Computed values

1. CuP$_3$O$_9$ (#9): r2SCAN shifted to the HSE06 gap calculated absorption edge offset above E$_g$ 0.06 eV, direct absorption onset at α = 10 μm⁻¹ 2.55 eV, α$_{direct}$ at λ = 589 nm 0.00 per μm, ideal PCE at 0.5 μm absorber thickness (direct transitions only) 13.4 %
2. BaSr$_2$CaSb$_2$O (#107): r2SCAN+SOC valence-band spin splitting 0.00 meV, spin-splitting energy ΔE (CB) 0.00 meV
3. Sr4Pd (Pm-3m): r2SCAN meta-GGA CIE 1976 lightness 83, CIE 1976 a* coordinate 4, yellowness (b*) 15, chroma in the CIE L*a*b* colour space 15
4. Ba2RhGa3 (P63/mmc): r2SCAN meta-GGA nearest-neighbour spacing d(Ga–Ga) 2.61 Å, minimum Rh–Ga interatomic distance 2.66 Å, minimum Ba–Ga interatomic distance 3.31 Å
5. La$_4$AuGeN (#63): r2SCAN meta-GGA electric field gradient V$_{zz}$ at Ge -3.60 ×10²¹ V/m², η$_Q$(Ge) 0.39, magnitude of C$_Q$(Ge) 17.1 MHz, highest-frequency Ge NQR line 2.81 MHz, electric field gradient V$_{zz}$ at N 2.65 ×10²¹ V/m², η$_Q$(N) 0.06
6. ScSb (scandium antimonide) (#194): HSE06 hybrid DFT calculated band gap including spin-orbit coupling 0.00 eV
7. VRhIr$_2$ (#40): r2SCAN meta-GGA DOS at E$_F$ 0.41 per eV per atom
8. Ni2SeS (Cmm2): r2SCAN meta-GGA average volume per atom 17.4 Å³ per atom